{"formula": "WSiGe", "sg": "Pmmn", "xc": "GGA-PBE", "near-Fermi-level density of states (DOS, window half-width ≈ 0.4 eV) [states/eV per atom]": 0.216}
{"formula": "orthorhombic W3MoSi8", "sg": "Cmmm", "xc": "PW91", "near-Fermi-level density of states (DOS, window half-width ≈ 0.4 eV) [states/eV per atom]": 0.134}
{"formula": "tetragonal NbC", "sg": "I4/mmm", "case": "under -0.8% of biaxial strain in the (001) plane", "xc": "GGA-PBEsol", "near-Fermi-level density of states (DOS, window half-width ≈ 0.4 eV) [states/eV per atom]": 0.356}
{"formula": "TaN", "sg": "P-62m", "case": "neutral Ta vacancy (6-fold site), 36-atom cell", "xc": "r2SCAN+rVV10", "near-Fermi-level density of states (DOS, window half-width ≈ 0.4 eV) [states/eV per atom]": 0.185}
{"formula": "trigonal SnSi2Ge3", "sg": "P3m1", "case": "germanium-site phosphorus (next to 3 Si and 1 Sn), 16.7% P", "xc": "WC", "remark": "doubtful: the average over energy may be far from the value at the Fermi level itself, and can even change the other way", "near-Fermi-level density of states (DOS, window half-width ≈ 0.4 eV) [states/eV per atom]": 0.174}
{"formula": "Mo4GaS8", "sg": "F-43m", "case": "Mn substituting for Mo, 1 in 8", "xc": "GGA-PBE", "remark": "doubtful", "near-Fermi-level density of states (DOS, window half-width ≈ 0.4 eV) [states/eV per atom]": 0.221, "DOS spin polarization near E_F [%]": -18.15}
{"formula": "orthorhombic Mo3B", "sg": "Cmcm", "case": "boron-site oxygen, 1 in 6", "xc": "GGA-PBE", "near-Fermi-level density of states (DOS, window half-width ≈ 0.4 eV) [states/eV per atom]": 0.673}
{"formula": "orthorhombic Co2ZrSi2", "sg": "Fmmm", "case": "neutral zirconium-site vacancy, under -1% of biaxial strain in the (110) plane (on the ordered crystal's own axes), 25-atom cell", "xc": "r²SCAN", "near-Fermi-level density of states (DOS, window half-width ≈ 0.4 eV) [states/eV per atom]": 0.482}
{"formula": "hexagonal NbSiC2", "sg": "P63mc", "case": "neutral silicon-site vacancy, 32-atom cell", "xc": "optB88-vdW", "near-Fermi-level density of states (DOS, window half-width ≈ 0.4 eV) [states/eV per atom]": 0.385}
{"formula": "tetragonal Mn3PtNi8", "sg": "P4/mmm", "case": "nickel-site cobalt (site 2 of 3), 6.25% Co", "xc": "GGA-PBE", "near-Fermi-level density of states (DOS, window half-width ≈ 0.4 eV) [states/eV per atom]": 1.044, "DOS spin polarization near E_F [%]": -2.84, "total spin magnetic moment of the cell [μ_B]": 30.21, "largest local magnetic moment (spin contribution) [μ_B]": 3.362}
{"formula": "cubic Hf3ZrN4", "sg": "Pm-3m", "xc": "LAK", "near-Fermi-level density of states (DOS, window half-width ≈ 0.4 eV) [states/eV per atom]": 0.303}
{"formula": "trigonal HfTi2N3", "sg": "P-3m1", "xc": "optB88-vdW", "near-Fermi-level density of states (DOS, window half-width ≈ 0.4 eV) [states/eV per atom]": 0.361}